First-principles data

## Cu2ZnTi2Ta2O12 [Pnn2]
r²SCAN+U results
density: 6.74 g cm⁻³
E<sub>compound</sub> − E<sub>competing</sub> phases: 26 meV atom⁻¹

## strontium beryllium oxide SrBe<sub>3</sub>O<sub>4</sub> [P-62c, No. 190]
r²SCAN, of the electrons alone, at long wavelengths results
Δn: 0.015
refractive index: 1.726

## Ti5PS4 [P-6m2]
PBEsol results
density: 4.57 g cm⁻³
E<sub>compound</sub> − E<sub>competing</sub> phases: 38 meV atom⁻¹
DOS(E<sub>F</sub>): 0.50 per eV per atom

## cesium barium lead fluoride Cs<sub>2</sub>BaPbF<sub>6</sub> [P2<sub>1</sub>/c, No. 14]
r²SCAN+rVV10 results
magnetic moment per atom: 0.00 μ_B/atom

## Cs-Sr-Bi compound CsSr<sub>2</sub>Bi [R-3m, No. 166]
r²SCAN+rVV10 results
density: 3.34 g cm⁻³
cohesive energy: 2.33 eV atom⁻¹
DOS(E<sub>F</sub>): 0.599 per eV per atom

## V2WO8 [P212121]
r²SCAN+U results
bulk modulus: 39 GPa

## rhodium hydride RhH<sub>3</sub> [Cmcm, No. 63]
r²SCAN+rVV10 results
enthalpy of formation: 0.04 eV atom⁻¹

## ThPt4Si [P6/mmm], (10-11) surface
PBEsol results
work function Φ: 4.34 eV

## VCuK<sub>2</sub>Se<sub>2</sub>S<sub>2</sub> [C2, No. 5]
HSE06 results
calculated energy band gap: 1.89 eV

## La-Ag compound La<sub>3</sub>Ag [P4/mmm, No. 123], (110) surface plane
r²SCAN results
work function Φ: 2.84 eV

## Ti-Os-Cd compound Ti<sub>6</sub>Os<sub>5</sub>Cd [P4/mmm, No. 123]
PBEsol results
atomic volume: 14.9 A^3/atom

## sodium manganese iron oxide NaMn<sub>2</sub>FeO<sub>6</sub> [C2/m, No. 12], temperature: 300
Boltzmann equation in r²SCAN+U results
remark: without scattering by spins
r2SCAN+U BTE lattice thermal conductivity κ<sub>lat</sub> at 300 K, averaged over x, y and z: 8.99 W/mK
lattice thermal conductivity κ<sub>l</sub> along the lowest-conductivity direction, calculated with r²SCAN+U at 300 K: 1.40 W/mK
ratio of the largest to the smallest principal lattice thermal conductivity at 300 K in r2SCAN with a Hubbard U correction: 9.2